Simulation summary

* amorphous InGaZnO_x (In/Ga/Zn molar ratio 2/2/1), In atom (bonded to 6 O at 2.09 to 2.39 Å), defect-free quenched configuration #6: LAK on r2SCAN geometries (remark: such values missed their lab check, which had only other elements; a learned potential made the glass) quadrupole coupling constant C_Q of ¹¹⁵In 223 MHz
* silicon (Si), Fe interstitial, uncharged, 2 unpaired e⁻: r²SCAN on-site IFC of Fe (isotropic) 5.4 eV/Å²
* Al0.25Ga0.75N with Si3N4 films on its polar faces, N atom (bonded to 3 Si at 1.69 to 1.76 Å; 1.6 Å into the amorphous Si3N4 from the interface at the N face (000-1) of Al0.25Ga0.75N) in a stack: r2SCAN ΔSCF on HSE06 geometries (remark: atoms' shifts narrowly missed their lab check; one small model of the interface; includes this model's interface dipole) core-level shift (CLS) of N 1s from its mean binding energy at interior sites of the Al0.25Ga0.75N 0.25 eV
* gaseous BMe(NEt2), name: (diethylamido)(methyl)boron: ωB97M-V//ωB97X-D3(BJ) (remark: more diffuse functions might bind the anion more; the ion is at best metastable) B(2p) character of the attached electron's orbital at the anion's equilibrium geometry 52 %, B(2s) character of the attached electron's orbital at the anion's equilibrium geometry 22 %, H(1s) character of the attached electron's orbital at the anion's equilibrium geometry 7 %, C(2p) character of the attached electron's orbital at the anion's equilibrium geometry 4 %, residual weight of the relaxed anion's extra-electron orbital after projecting out the occupied free-atom shells 12 %, root-mean-square radius of the excess electron's orbital at the optimized anion geometry 2.1 angstrom
* glassy AlN, reaction Al-N + HCl → Al-Cl + H-N of one molecule with one Al-N bond, at one 1.85 Å bond picked for a low transition state, with the attacked Al bonded to 4 N, and the leaving N to 4 Al at angles of 88°, 92° and 113° to the bond, in the product: r2SCAN+rVV10 (remark: a learned potential made the glass; other bonds change too; the molecule falls apart with no barrier; the attacked bond doesn't fully break) partial charge of the attacked aluminum from Bader analysis 2.42 e, net Bader charge on the departing N -2.13 e, net atomic charge of the molecule's Cl from Bader analysis -0.94 e, q_Bader(transferred H) 0.42 e
* amorphous InGaZnO_x (In/Ga/Zn molar ratio 1/2/1), In atom (bonded to 5 O; to 6 O without the defect; 2.79 Å from the defect) at interstitial H (charge -1; as a hydroxyl; nearest metals Ga at 2.3 Å, In at 2.5 Å, Ga at 2.6 Å, In at 2.8 Å and Ga at 2.9 Å): LAK on r2SCAN geometries (remark: such values missed their lab check, which had only other elements; a learned potential made the glass; it may ionize in a larger cell; metals trap two of the electrons, and in HSE06 such forms are almost never as stable as charge +1; includes a lasting rearrangement of the glass) quadrupole coupling constant C_Q of ¹¹⁵In 214 MHz
* SiHCl2 + H2 abstraction channel of the gas-phase H + SiH2Cl2 reaction: transition-state theory with Eckart tunneling on ωB97M-V//ωB97X-D3(BJ) log₁₀ reaction probability per collision (100 °C, high-pressure limit) -3.7, log₁₀ reaction probability per collision (200 °C, high-pressure limit) -3.2, log₁₀ reaction probability per collision (300 °C, high-pressure limit) -2.9, log₁₀ reaction probability per collision (400 °C, high-pressure limit) -2.7
* C (Fd-3m), S on C's site at the coherent twin boundary on (111), charge 0: PBEsol on r2SCAN geometries (remark: not checked against measurements) segregation energy at the site closest to the fault plane (negative = bound) -0.281 eV
* dissociation of gaseous Ga(OAc)3 into Ga(OAc)2 and OAc: PBE0-D3(BJ)//ωB97X-D3(BJ) (remark: not checked against measurements) BDE at 0 K 4.35 eV
* protolytic elimination of HF from GaF3 + HI to form GaF2I in the gas phase: r2SCAN-D4//ωB97X-D3(BJ) enthalpy change of the reaction at 298 K -47.7 kJ mol⁻¹
* amorphous SiCN:H dielectric whose H atomic fraction is 39% (represented by Si36N22C28H54), reaction Si-C + H2 → Si-H + H-C of one molecule with one Si-C bond, for cleavage of one typical 1.85 Å bond between the Si under attack (bound to 1 H, 1 N, 2 C) and the departing C (bound to 1 H, 3 Si, at 106°, 110° and 116° to that bond): r2SCAN+rVV10 (remark: the glass is a bond-switching model) zero-point contribution to the precursor-state energy (referenced to the gas-phase molecule and pristine glass) 0.06 eV, ZPE-corrected minus uncorrected reaction energy (both measured from the free gas and the empty glass) 0.26 eV
* amorphous TiO2 film surface with an areal OH density of 4.1/nm², reaction O-[C5H13O2Si]* + HfCl4 → O-HfCl3* + [C5H13O2Si]Cl* at a full inhibitor layer of trimethoxy(propyl)silane (bound by Si(nPr)(OMe)3 + H* → SiC5H13O2* + CH4O; 2.0 per nm²), less one molecule per cell,, 1.46 nm² periodic slab model: ωB97M-V//r2SCAN+rVV10 (remark: not checked against measurements; one patch of a glass that a learned potential made) transition-state energy relative to the separated reactants -0.45 eV, ΔE‡ (from the adsorbed state) 1.55 eV
* a-InGaZnO4 obtained at a quenching rate of 270 K ps⁻¹, Zn atom (neighbours O at 2.01, 2.06, 2.07, 2.10 and 2.46 Å; nearest metal In at 3.05 Å; 1.76 Å from the defect) at an O vacancy (charge +1; the missing O was bonded to 2 In and 2 Zn; nearest metals Zn at 1.8 Å, In at 2.0 Å, Zn at 2.1 Å, In at 2.4 Å and Ga at 3.4 Å): HSE06 on r2SCAN geometries (remark: a learned potential made the glass; it may ionize in a larger cell; this form is never the stable one in HSE06) atomic s spin population ρs in the PAW sphere 0.016 electrons, p-orbital spin population in the atom's PAW sphere 0.012 electrons, d-projected spin population within the atomic PAW sphere 0.009 electrons
* two-atom system of uncharged Zn and Zr in free space, CM-frame energies, classical scattering off the repulsive wall of the lowest electronic state found: scalar-relativistic ωB97M-V (remark: not checked against measurements) transport cross section at 100 eV 4.10 Å², transport cross section at 300 eV 2.51 Å², transport cross section at 1000 eV 1.40 Å², transport cross section at 3000 eV 0.747 Å²
* atomic F adsorbed on Al-terminated RuAl(100) precovered with 9.3 Al per nm², periodic surface cell of 1.07 square nanometres: rev-vdW-DF2 (remark: this method missed its lab check on clean surfaces) ΔE_ads (negative for stable adsorption) -5.52 eV, E_ads − E_ads(clean surface), positive if weaker 0.41 eV
* (0001) face of beta-Si3N4 carrying 6.0 NH2 sites and 6.0 NH sites per nm², band of the symmetric N-H stretch of weakly hydrogen-bonded NH2 bonded to Si (the lower in wavenumber of 2 such; 2 modes per cell) at the reacting site after the step N-H* + MoCl5 → N-MoCl4* + HCl, slab model with a cell area of 1.5 nm²: r2SCAN+rVV10 (remark: such values missed their lab check in r2SCAN+rVV10; the product may have lower forms) harmonic vibrational frequency (intensity-weighted average) 3448 1/cm, harmonic freq. (deuterated, H → D) 2500 1/cm
* SiOCH, modeled as methylated amorphous SiO2 with 2.8 Si-CH3 and 1.4 OH per nm², PH3 adsorbed, 1.45 nm² periodic slab model: rev-vdW-DF2//r2SCAN+rVV10 (remark: not checked against measurements; one patch of a glass that a learned potential made; the slab may have a lower form) adsorption energy for molecular (undissociated) adsorption, negative if favorable -0.41 eV
* amorphous InGaZnO_x (In/Ga/Zn molar ratio 5/1/6), O atom (neighbours Zn at 1.89 Å (which has 3 O), Zn at 2.03 Å (4 O), Zn at 2.05 Å (4 O), In at 2.08 Å (5 O); 3.24 Å from the defect) at an O vacancy (charge +1; the missing O was bonded to 1 In, 1 Ga and 2 Zn; nearest metals Zn at 1.8 Å, Zn at 1.8 Å, In at 2.6 Å, Ga at 2.9 Å and Zn at 3.5 Å): LAK on r2SCAN geometries (remark: a learned potential made the glass; it may ionize in a larger cell; this form is never the stable one in HSE06) atomic s spin population ρs in the PAW sphere 0.004 electrons, p-orbital spin population in the atom's PAW sphere 0.030 electrons
* dissociation step cyclo[CH2CHCHCHCHCH]_ads → C6H6_ads + H_ads on the Ni(111) slab: optB88-vdW//rev-vdW-DF2 (remark: the same calculation in rev-vdW-DF2 missed its lab check) Ea from the adsorbed reactant 0.44 eV
* gaseous Co(SiCl3)(CO)2, name: dicarbonyl(trichlorosilyl)cobalt: B2GP-PLYP-D3(BJ)//ωB97X-D3(BJ) (remark: not checked against measurements; a ground state's spin is unsure; spin-contaminated) AIE 7.19 eV, adiabatic EA 2.36 eV
* step in which adsorbed SiH4 and adsorbed F react to give adsorbed SiH3 and adsorbed HF on W(110): harmonic transition-state theory on rev-vdW-DF2 (remark: this method missed its lab check on barriers; probably too high; only an estimate, as no saddle converged) base-10 logarithm of the per-site forward rate constant in s⁻¹ at 200 °C and unit coverages 0.4, base-10 logarithm of the per-site forward rate constant in s⁻¹ at 300 °C and unit coverages 2.9, base-10 logarithm of the per-site forward rate constant in s⁻¹ at 400 °C and unit coverages 4.7
* the gas-phase dissociative electron attachment e⁻ + Ta(NH2)2 → Ta(NH2) + NH2⁻: r2SCAN-D4//ωB97X-D3(BJ) (remark: not checked against measurements) thermochemical onset at 0 K 3.75 eV
* dissociative electron ionisation of an isolated CoOCl molecule giving neutral CoCl, O⁺ and 2 outgoing electrons: B2GP-PLYP-D3(BJ)//ωB97X-D3(BJ) (remark: not checked against measurements; spin-contaminated; an electronic state is unsure) thermochemical onset at 0 K 18.48 eV
* O site occupied by C in a stack of amorphous Al2O3 between two TiN(001) contacts with an extra 5.2 O per nm², 2.0 Å from the outermost electrode layer at interface 1, site with 2 Al + 1 Ti nearest neighbours, areal density 8.6×10¹³ cm⁻²: r²SCAN (remark: one site in one model; not checked against measurements) E^f(EF = EF,electrode) with atomic chemical potentials μ from graphite and molecular O2 7.92 eV